{"formula": "MgRuCuSn", "sg": "No. 216", "xc": "r2SCAN+rVV10", "E_form [eV atom⁻¹]": -0.1}